Sc3HfSn2C2 (P3m1), neutral Sc-on-Hf antisite, 32-atom cell, from the pure elements | r2SCAN+SOC (remark: doubtful: it includes the strain energy of another functional's geometry) | ΔE_f 0.11 eV
Co9Se8 (I4/mmm), neutral Co vacancy defect (Vac(Co)) (7-fold site), 34-atom cell, Se-rich growth conditions | SevenNet-l3i5 (machine-learned potential) | ΔE_f 0.23 eV
ordered In0.25Al0.75P0.625As0.375 (P3m1), neutral antisite As on the Al sublattice (As(Al)) (site 4 of 6), 64-atom supercell, referenced to the pure elements | MS1 (remark: doubtful: it includes the strain energy of another functional's geometry) | ΔE_f 2.71 eV
Hf2RhAu3 (P4mm), neutral antisite Rh on the Au sublattice (Rh(Au)) (next to 5 Au and 5 Hf), 24-atom supercell, referenced to the pure elements | optB88-vdW (remark: doubtful: it includes the strain energy of another functional's geometry) | ΔE_f -0.61 eV
Ba2TaAs3 (Cmcm), neutral Cu interstitial (Cu(i)), 24-atom supercell, referenced to the pure elements | PET-OMat-S (machine-learned potential) | ΔE_f 1.17 eV
ordered Cs0.5Na0.5PbBr3 (R3), neutral Br vacancy defect (Vac(Br)) (site 2 of 2), 30-atom supercell, referenced to the pure elements | MACE-MPA-0 (machine-learned potential) | ΔE_f 1.97 eV
MnFe14Co (Cmmm), neutral Fe vacancy defect (Vac(Fe)) (site 3 of 6), 32-atom supercell, referenced to the pure elements | GGA-PBEsol | ΔE_f 2.38 eV
ZrPS (C2/m), neutral N interstitial (N(i)), 30-atom supercell, referenced to the pure elements | MACE-MPA-0 (machine-learned potential) | ΔE_f 0.66 eV
Y2GaSi2 (P4/mbm), neutral Ga vacancy defect (Vac(Ga)), 30-atom supercell, referenced to the pure elements | GGA-PBEsol | ΔE_f 1.39 eV
Co2Ga3 (P-3m1), neutral Co self-interstitial (Co(i)), 30-atom cell, Ga-rich growth conditions | r2SCAN meta-GGA | ΔE_f 0.01 eV
Na2TlPS4 (I-42m), neutral Na vacancy, 32-atom cell, from the pure elements | GGA-PBEsol | ΔE_f 2.80 eV
Ca4GaSb (P4/mmm), neutral Ca vacancy defect (Vac(Ca)), 24-atom supercell, referenced to the pure elements | DFT-LDA | ΔE_f 1.77 eV
HfNi2B2 (I4/mmm), neutral antisite B on the Ni sublattice (B(Ni)), 25-atom supercell, referenced to the pure elements | r2SCAN+rVV10 | ΔE_f 1.22 eV
Cd5ZnSe5Te (Pmm2), neutral Cd vacancy (site 3 of 5), 24-atom cell, from the pure elements | HSE06 hybrid DFT | ΔE_f 2.75 eV
Y2AuZn7 (P-4m2), neutral Zn vacancy (site 4 of 5), 30-atom cell, from the pure elements | r2SCAN meta-GGA | ΔE_f 1.19 eV
Ga6AlAsSb6 (R3m), neutral O interstitial (O(i)), 42-atom supercell, referenced to the pure elements | MACE-MPA-0 (machine-learned potential) | ΔE_f -3.26 eV
TiTa3Mo4 (P4/mmm), neutral Ta vacancy defect (Vac(Ta)) (site 1 of 3), 32-atom supercell, referenced to the pure elements | r2SCAN meta-GGA | ΔE_f 4.28 eV
InGa5As6 (P-4m2), neutral Ga vacancy defect (Vac(Ga)) (site 3 of 3), 24-atom supercell, referenced to the pure elements | PET-OMAD-S (machine-learned potential) | ΔE_f 3.01 eV
Mg7In (C2/m), neutral antisite In on the Mg sublattice (In(Mg)) (next to 2 In and 10 Mg), 32-atom cell, Mg-rich growth conditions | DFT-LDA (remark: doubtful: it includes the strain energy of another functional's geometry) | ΔE_f 0.10 eV
TiRuAl2 (F-43m), neutral Al vacancy defect (Vac(Al)) (next to 4 Al and 4 Ti), 32-atom supercell, referenced to the pure elements | DFT-LDA (remark: doubtful: it includes the strain energy of another functional's geometry) | ΔE_f 1.50 eV
Zr10Si7 (P-31m), neutral C interstitial (C(i)), 34-atom cell, Si-rich growth conditions | DFT-LDA (remark: doubtful: it includes the strain energy of another functional's geometry) | ΔE_f -0.96 eV
Bi5S7 (C2/m), neutral S vacancy (site 2 of 4), 36-atom cell, S-rich | HSE06 hybrid DFT (remark: doubtful: it includes the strain energy of another functional's geometry) | ΔE_f 0.19 eV
Ti2TaNi2Al5 (P4/mbm), neutral Al vacancy defect (Vac(Al)) (next to 4 Al, 4 Ni and 4 Ti), 40-atom supercell, referenced to the pure elements | r2SCAN+rVV10 | ΔE_f 1.60 eV
Mo2CuAl9 (P312), neutral C interstitial (C(i)), 36-atom supercell, referenced to the pure elements | r2SCAN meta-GGA | ΔE_f 1.00 eV